bare W(110), bis(cyclopentadienyl)dimethylhafnium adsorbed on a full inhibitor layer of 3-hexyne (bound by hexyne → C6H9* + ½ H2; 3.4 per nm²), less one molecule per cell,, 1.48 nm² cell, gas at 10 Pa by transition-state theory on rev-vdW-DF2//r²SCAN+rVV10 (remark: not checked against measurements; with estimated vibrations) → log10 of the equilibrium fractional coverage by the intact molecule at 250 °C, ignoring reactions -8.3
clean (0001) surface of ruthenium, (ethylcyclopentadienyl)(pyrrolyl)ruthenium adsorbed on a full inhibitor layer of acetylacetone (enol) (bound by Hacac → C5H7O2* + ½ H2; 2.5 per nm²), less one molecule per cell,, supercell area 1.57 nm², p_gas = 10 Pa by transition-state theory on optB88-vdW//r²SCAN+rVV10 (remark: not checked against measurements; with estimated vibrations) → log10 of the equilibrium fractional coverage by the intact molecule at 250 °C, ignoring reactions -0.7
TiN(111), with a full layer of O in the places of the next N, and H on one O in three, carrying the product of Mo(CO)6 → Mo(CO)5* + CO, H2 adsorbed, 0.93 nm² cell, gas at 10 Pa by transition-state theory on rev-vdW-DF2//r²SCAN+rVV10 (remark: not checked against measurements; the precursor's own reaction is doubtful) → log10 of the equilibrium fractional coverage by the intact molecule at 250 °C, ignoring reactions -7.8
clean (110) surface of molybdenum, H2 adsorbed on a full inhibitor layer of chlorotrimethylsilane (bound by SiMe3Cl → SiC3H9* + Cl*; 2.0 per nm²), supercell area 1.54 nm², p_gas = 10 Pa by transition-state theory on optB88-vdW//r²SCAN+rVV10 (remark: r2SCAN+rVV10 missed its lab check on layers' densities and losses) → log10 of the equilibrium fractional coverage by the intact molecule at 250 °C, ignoring reactions -7.9
a-SiO2 with an OH site density of 4.1 sites/nm², AsH3 adsorbed, supercell area 1.45 nm², p_gas = 10 Pa by transition-state theory on optB88-vdW//r²SCAN+rVV10 (remark: not checked against measurements; one patch of a glass that a learned potential made; the slab has a lower form) → log10 of the equilibrium fractional coverage by the intact molecule at 250 °C, ignoring reactions -6.6
a-Al2O3 with an OH site density of 7.2 sites/nm², Mo(C6H6)2 adsorbed on a full inhibitor layer of aniline (bound by aniline + OH* → C6H6N* + H2O; 4.5 per nm²), less one molecule per cell,, supercell area 1.11 nm², p_gas = 10 Pa by transition-state theory on HSE06-D3(BJ)//r²SCAN+rVV10 (remark: not checked against measurements; a structure isn't fully relaxed; one patch of a glass that a learned potential made; the slab has a lower form; with estimated vibrations) → log10 of the equilibrium fractional coverage by the intact molecule at 250 °C, ignoring reactions -6.1
amorphous Ta2O5 with 4.7 OH per nm², H2O adsorbed on a full inhibitor layer of butylphosphonic acid (bound by BuPO3H2 + OH* → PC4H10O3* + H2O; 4.7 per nm²), 1.27 nm² cell, gas at 10 Pa by transition-state theory on ωB97M-V//r²SCAN+rVV10 (remark: r2SCAN+rVV10 missed its lab check on layers' densities and losses; one patch of a glass that a learned potential made; the reference surface relaxed to a lower form; the slab has a lower form) → log10 of the equilibrium fractional coverage by the intact molecule at 250 °C, ignoring reactions -6.5
a-TiO2 with an OH site density of 4.1 sites/nm², H2O adsorbed on a full inhibitor layer of 3-hexyne (bound by hexyne + H* → C6H11*; 2.7 per nm²), supercell area 1.46 nm², p_gas = 10 Pa by transition-state theory on rev-vdW-DF2//r²SCAN+rVV10 (remark: r2SCAN+rVV10 missed its lab check on layers' densities and losses; one patch of a glass that a learned potential made) → log10 of the equilibrium fractional coverage by the intact molecule at 250 °C, ignoring reactions -5.5